Computed values

HfScZr<sub>6</sub> (P-6m2, No. 187), substitutional W impurity at the Zr site (W<sub>Zr</sub>) (site 1 of 2), 1 in 18 by HSE12 → density of states within about 0.4 eV of the Fermi energy 0.533 states/eV per atom
AlAs<sub>4</sub>Ga<sub>2</sub>In (P-42m, No. 111), substitutional Sn impurity at the In site (Sn<sub>In</sub>), 1 in 4 by HSE06 (remark: doubtful: it includes the strain energy of another functional's geometry) → energy of substitution 1.55 eV
Nb4AlSiC2 (P-6m2) by HISS → theoretical electronic band gap 0.00 eV
C<sub>2</sub>Si<sub>2</sub>U<sub>3</sub> (I4/mmm, No. 139), neutral U vacancy (V<sub>U</sub>) (18-fold site), 35-atom cell by PBEsol → density of states within about 0.4 eV of the Fermi energy 1.603 states/eV per atom, spin polarization around the Fermi energy 23.64 %, net spin magnetization integrated over the cell 9.998 Bohr magnetons, largest on-site spin moment 0.707 Bohr magnetons
CGeSi<sub>6</sub>Sn<sub>4</sub> (P1, No. 1) by SevenNet-0 (machine-learned potential) → arithmetic mean of the Voigt and Reuss shear moduli 22.83 GPa, Young's modulus E in the Hill approximation 61.43 GPa, Γ-point frequency of the computational cell's topmost phonon branch 553.5 1/cm, mixing energy relative to Si<sub>6</sub>CGe<sub>5</sub> and Si<sub>6</sub>CSn<sub>5</sub> in the C2 structure 3.940 meV per atom, ν<sub>VRH</sub> 0.345, longitudinal sound speed in the polycrystalline material 4.657 km s⁻¹
Nb4AsP3 (Pmm2), neutral Nb vacancy (site 6 of 6), 32-atom cell by r2SCAN → average outward displacement of the defect's nearest neighbors 0.004 Å, largest displacement magnitude among host-lattice atoms 0.059 Å
(110)-oriented Al<sub>4</sub>AuSc<sub>5</sub> surface (P4/mmm, No. 123), 4.8 Å film by r2SCAN → average nearest-neighbor distance 2.865 Å, separation of the film's two opposite outermost atomic planes 3.243 Å, shortest interatomic distance d<sub>min</sub> 2.742 Å
Fe<sub>2</sub>K<sub>2</sub>O<sub>5</sub>Rb<sub>4</sub> (Cm, No. 8) by HSE06 → theoretical width of the largest electronic gap close to E<sub>F</sub> 2.576 eV, theoretical energy separation between the highest filled and lowest empty states 2.576 eV, largest on-site spin moment 3.399 Bohr magnetons
(110)-oriented Br<sub>2</sub>Cl<sub>4</sub>Cs<sub>2</sub>Hf surface (C2/m, No. 12), 12.7 Å film by PET-MAD-S 1.6 (machine-learned potential) → surface energy σ 0.13 J m-2
Nb3Ir (Pm-3n), Fe substituting for Ir, 1 in 8 by PET-OMat-S (machine-learned potential) → energy of substitution 1.77 eV
antiperovskite Ba<sub>3</sub>OSn, substitutional Cl impurity at the O site (Cl<sub>O</sub>), 1 in 8 by r2SCAN → energy of substitution 2.33 eV
AuBa<sub>2</sub>Ge<sub>3</sub>In<sub>4</sub> (P-4m2, No. 115), substitutional Hg impurity at the In site (Hg<sub>In</sub>) (site 3 of 3), 12.5% Hg by r2SCAN → c-axis length 10.90 Å, doped-site bond distance d<sub>avg</sub>, averaged over the 5 nearest neighbours 2.821 Å, volumetric strain based on volume per atom -0.300 %
NpO<sub>5</sub>Se, substitutional N impurity at the O site (N<sub>O</sub>) (site 3 of 3) in a sheet, 5% N by PBEsol → geometric thickness (center to center of the outermost atoms) 3.418 Å, average distance from the dopant atom to the nearest neighboring atom 1.720 Å, relative change in area per atom -1.202 %
GePd<sub>3</sub>RuSi<sub>3</sub> (Pm, No. 6) by PET-MAD-S 1.6 (machine-learned potential) → transverse acoustic velocity v<sub>T</sub> in polycrystalline form 2.786 km s⁻¹, Debye characteristic temperature from elastic data 378.8 K
polar orthorhombic zirconium dioxide, substitutional Sb impurity at the Zr site (Sb<sub>Zr</sub>), 1 in 16 by TASK → net spin magnetization integrated over the cell 0.995 Bohr magnetons, largest on-site spin moment 0.327 Bohr magnetons
GeSnTe (P2<sub>1</sub>/m, No. 11) by HSE12s+SOC → density of states within about 0.4 eV of the Fermi energy 0.148 states/eV per atom
Cd<sub>2</sub>Cu<sub>4</sub>S<sub>3</sub>Si<sub>2</sub>Te<sub>5</sub> (P1, No. 1) by HSE06 → theoretical electronic band gap 1.20 eV
Ge<sub>2</sub>Si<sub>13</sub>Sn (Cm, No. 8), neutral antisite Si on the Ge sublattice (Si<sub>Ge</sub>) (next to 1 Ge, 2 Si and 1 Sn), 32-atom cell by TPSSh → theoretical width of the largest electronic gap close to E<sub>F</sub> 0.697 eV, theoretical energy separation between the highest filled and lowest empty states 0.697 eV
Sc6GeS5 (C2/m), Se substituting for S (site 3 of 3), 1 in 20 by LDA (remark: doubtful: it includes the strain energy of another functional's geometry) → energy of substitution 0.96 eV
Ni7Ge2Si (I4/mmm), (100) surface, 5.4 Å film by HISS → workfunction 4.64 eV
PdPt<sub>3</sub>Sn<sub>8</sub> (Pm-3m, No. 221) by r2SCAN → theoretical electronic band gap 0.00 eV
(010)-oriented GePtTe surface (Pca2<sub>1</sub>, No. 29), 12.6 Å film by HISS → theoretical smallest direct gap 0.829 eV
BeY3CrS7 (P63), neutral S interstitial, 24-atom cell by r2SCAN (remark: not the ground state) → largest displacement magnitude among host-lattice atoms 0.727 Å
orthorhombic zinc silicon nitride (Pna2<sub>1</sub>, No. 33), substitutional Bi impurity at the Zn site (Bi<sub>Zn</sub>), 1 in 8 by GAM → theoretical width of the largest electronic gap close to E<sub>F</sub> 1.705 eV, theoretical energy separation between the highest filled and lowest empty states 0.349 eV
F<sub>6</sub>NaPtRb (P312, No. 149), neutral Na self-interstitial (Na<sub>i</sub>), 27-atom cell by LDA → net spin magnetization integrated over the cell 1 Bohr magnetons, largest on-site spin moment 0.206 Bohr magnetons
(100)-oriented As<sub>2</sub>CaFeNi surface (I-4m2, No. 119), 7.9 Å film by PBEsol (remark: not the ground state) → surface energy σ 1.29 J m-2
(100)-oriented Cl<sub>5</sub>NiRb<sub>2</sub> surface (I4mm, No. 107), 14.1 Å film by HISS → net magnetic moment μ 0.12 Bohr magnetons per atom
AuCuSi (F-43m, No. 216) by r2SCAN (remark: doubtful) → density of states within about 0.4 eV of the Fermi energy 0.376 states/eV per atom
Ag<sub>6</sub>Al<sub>2</sub>Cu<sub>3</sub>Sn<sub>4</sub> (C2/m, No. 12) by rVV10 → formation enthalpy 0.11 eV/atom
C<sub>7</sub>Hf<sub>6</sub>Nb (R-3m, No. 166), neutral O interstitial (O<sub>i</sub>), 42-atom cell by HSE06 → density of states within about 0.4 eV of the Fermi energy 0.144 states/eV per atom
(010)-oriented La<sub>3</sub>RuTe surface (C2/m, No. 12), 8.6 Å film by PBEsol → theoretical electronic band gap 0.00 eV
MnN<sub>3</sub>Sr<sub>3</sub> (P6<sub>3</sub>/m, No. 176) by r2SCAN → density of states within about 0.4 eV of the Fermi energy 0.353 states/eV per atom, spin polarization around the Fermi energy 78.81 %, largest on-site spin moment 1.381 Bohr magnetons